| formula | symmetry | system | functional | remark | result |
|---|---|---|---|---|---|
| C dangling bond (backed by three Si, a C adatom on the hollow site) with added H near the interface of SiO2 on the polar faces of 4H-SiC (model 3) | - | depth 0.4 Å from interface 1 into amorphous SiO2, 4H-SiC Si face (0001) | HSE06 | one site in one model; one charge is only metastable; a lower structure may be missing; this method missed its lab check | Fermi level above the 4H-SiC VBM at which charge states 0 and -1 have equal formation energy 3.49 eV |
| indium gallium oxide (amorphous, 1 In per 2 Ga) | - | Ga atom (bonded to 4 O; 2.63 Å from the defect) at an O vacancy (charge 0; the missing O was bonded to 3 Ga; nearest metals Ga at 1.5 Å, Ga at 1.6 Å, Ga at 2.6 Å, In at 3.1 Å and Ga at 3.4 Å) | r2SCAN | such values missed their lab check; a learned potential made the glass | C_Q(⁷¹Ga) 16.6 MHz; quadrupole asymmetry parameter η 0.53 |
| additional iridium atom in the amorphous Ta3N5 matrix | - | q = +3, midgap Fermi level, mean over the most stable site in each supercell | DD-PBE0 on r²SCAN geometries | not checked against measurements; a learned potential made the glass | solution energy relative to a free Ir atom -7.05 eV |
| acetic acid attack in water that cleaves the Zr–O bond of a Zr(OH)3-OZr(OH)3 cluster used to model ZrO2 | - | 3 added explicit waters, c(etchant) = 1 mol/L, via initial addition of the new group to the metal | ωB97M-V/SMD//B3LYP-D4 | this method missed its lab check; includes the metal's uptake of water; the metal may hold too few waters; forms with a further bridge, which can be much lower, were left out | ΔE_el(separated reactants → product complex) -144.8 kJ/mol |
| hexagonal La2O3 | P-3m1 | Si on La's site, net spin 0 μB at charge +1 and 1 μB at charge 0 | r2SCAN | one charge is never the lowest (negative U); depends on the cell's size; the host also self-traps holes; such values missed their lab check | 0 K emission peak width (FWHM) for capture of a VBM hole by the 0 charge state 0.45 eV |
| As vacancy near the HfO2/Ga-terminated GaAs(001) interface | - | depth 4.7 Å into GaAs from interface 1 (top cation-terminated GaAs(001)/HfO2 interface), bonded to 4 Ga | HSE06 | one site in one model | integrated spin density in charge state +1 0.00 μB; minimum Ga–Ga distance across the vacancy (q = +1) 2.88 Å |
| alpha-quartz silica | P3221 | interstitial Li next to Ge replacing Si, most stable geometry for each charge state | DD-r²SCAN | not checked against measurements | lowest diagonal component of the elastic dipole tensor in its principal axes, for charge state +1 and a Fermi level at the valence band edge (positive if it swells the crystal) -0.2 eV; intermediate principal value of the elastic dipole tensor (positive = expansive) for charge state +1, Fermi level at the VBM 1.2 eV; largest principal elastic dipole component, q = +1, Fermi level referenced to and set at the VBM (positive sign for lattice dilation) 3.2 eV |
| amorphous Ga-Zn oxide (Ga:Zn = 1:1) | - | Ga atom (bonded to 4 O at 1.82 to 1.89 Å) (the higher in coupling of 2 such), defect-free, quenched sample 7 | r2SCAN | such values missed their lab check; a learned potential made the glass | C_Q(⁷¹Ga) -12.8 MHz; quadrupole asymmetry parameter η 0.22 |
| beta-silicon nitride | - | vanadium replacing Si, charge -2, spin 3/2, about Cs symmetry, nucleus: V with 4 N at 1.98 to 2.00 Å, part of the defect and with the most spin | PBEsol on HSE06 geometries | - | Voronoi atomic spin population ρ 2.296 electrons |
| ordered Hf0.5Zr0.5O2 | Pc | Si replacing Hf next to Mg replacing Hf, polar orthorhombic phase, Hf and Zr in alternate (001) planes, charge -1, spin 1/2, about C1 symmetry, nucleus: Hf with 7 O at 2.04 to 2.20 Å, 2.04 Å from the atom with the most spin | DD-PBE0 on HSE06 geometries | this charge is never the stable one | Voronoi atomic spin population ρ -0.016 electrons |
| amorphous phase of In-Ga-Zn-O with 2:3:1 cation stoichiometry | - | O atom (bonded to 3 Ga; 2.48 Å from the defect) at an O vacancy holding two H (charge 0; as two H on metals; the missing O was bonded to 1 In and 2 Ga; nearest metals In at 1.9 Å, Ga at 2.0 Å, Ga at 2.5 Å, Ga at 3.2 Å and Ga at 3.6 Å) | LAK on r²SCAN geometries | such values missed their lab check; a learned potential made the glass; includes a lasting rearrangement of the glass | oxygen-17 quadrupolar coupling C_Q 3.17 MHz |
| Si–Si bond of the Si cluster SiF3–SiH3 oxidized by aqueous H2O2 in the presence of F⁻ | - | +3 explicit H2O, [preassociated etchant] = 1 M, stepwise oxidation | r²SCAN-D4/SMD//B3LYP-D4 | this method missed its lab check | G_rel of the reactant complex (RC) at 25 °C, with the infinitely separated reactants set to zero 19.3 kJ/mol; ΔG of the first intermediate (adduct) vs. separated reactants at 25 °C -28.1 kJ/mol; Gibbs free energy of the second intermediate (adduct) relative to the separated reactants at 25 °C 2.8 kJ/mol; Gibbs free energy of TS3 relative to separated reactants, Si-O formation with Si-Si and O-O cleavage and H transfer, at 25 °C -11.3 kJ/mol; ΔG_PC relative to isolated reactants (T = 25 °C) -566.3 kJ/mol |
| bare anatase TiO2(001) | - | etch step NF3(g) → 2 F (each on 1 Ti) + NF (on 1 O), with the surface's Ti-O and Ti-O parted (NF3 breaking its N-F bond), cell area 1.28 nm² | r²SCAN+rVV10 | the surface is metastable, as it has a lower form | ZPE(TS) − ZPE(adsorbed state) -0.04 eV; ZPE correction to E_TS (referenced to separated reactants) -0.01 eV; ZPVE correction to the adsorption energy before reaction 0.04 eV; ZPVE correction to ΔE_rxn (product relative to separated reactants) 0.03 eV |
| hydroxylated bixbyite In2O3(111) with 3.4 bridging OH/nm² | - | reaction O-Ga(NMe2)2* + H2O → O-Ga(NMe2)(OH)* + HNMe2 (co-reactant's ligand exchange; following O-H* + Ga(NMe2)3 → O-Ga(NMe2)2* + HNMe2; the grafted Ga is bonded to two O of the surface), surface supercell of 1.78 nm² | r²SCAN+rVV10 | not checked against measurements | adsorption energy before reaction (negative if bound) -1.28 eV; E_rxn (separated products vs. separated reactants) -0.14 eV; reaction energy from separated reactants to separated products, best site found -0.20 eV; E_rxn with the gaseous product still adsorbed, relative to the separated reactants -1.10 eV; energy of desorption of the gaseous product 0.96 eV |
| interstitial H in amorphous In-Mg oxide (In:Mg = 5:1) | - | charge +1, as a hydroxyl whose O is bonded to Mg at 2.06 Å, In at 2.13 Å, In at 2.19 Å, with the next O 1.77 Å from H | r2SCAN | a learned potential made the glass; this method's wavenumbers just missed their lab check | O-H stretching vibration wavenumber without anharmonic correction 3185 1/cm; length of the O–H bond 0.991 Å; Bader charge of H 0.62 e |
| amorphous phase of In-Ga-Zn-O with 3:2:1 cation stoichiometry | - | O atom (neighbours Ga at 1.88 Å (which has 4 O), Ga at 1.95 Å (3 O), Zn at 2.01 Å (5 O), In at 2.32 Å (5 O); 2.52 Å from the defect) at an O vacancy (charge 0; the missing O was bonded to 2 In, 1 Ga and 1 Zn; nearest metals Zn at 1.5 Å, Ga at 1.7 Å, In at 2.2 Å, In at 2.7 Å and In at 3.2 Å), broadened by 1 eV, energy scale aligned to the experimental peak of ZnO | r²SCAN with half a core hole | such values missed their lab check; a learned potential made the glass | O K-edge absorption onset at a cross section of 0.25 Mb 531.73 eV; intensity-weighted mean energy of the O K-edge absorption (528–548 eV) 538.89 eV; location of the 1st of 2 maxima in the O K-edge absorption cross-section 536.0 eV; position of the 2nd of 2 oxygen K-edge absorption peaks 540.0 eV |